First-principles data

1. Li4Ba3Si2N6 (C2/m): r2SCAN heat of formation -0.97 eV per atom
2. BaGa₂Se₄ (I422): HSE06 computed energy gap 2.88 eV
3. anti-K2NiF4-type Ca₄Sb₂O: r2SCAN net spin moment 0.00 μB per atom
4. Cr₃AlB₂ (Pmm2): r2SCAN shear modulus G 158 GPa, Young's modulus E 368 GPa
5. In₂Se₂S (R3m): r2SCAN r2SCAN high-frequency relative permittivity 7.27
6. cubic double perovskite Ba₂YBiO₆: r2SCANh computed energy gap 3.82 eV
7. ThIr₂Al₂ (P4/nmm): r2SCAN average volume per atom 18.5 Å3/atom
8. HfAuCd (P-62m): r2SCAN heat of formation -0.33 eV per atom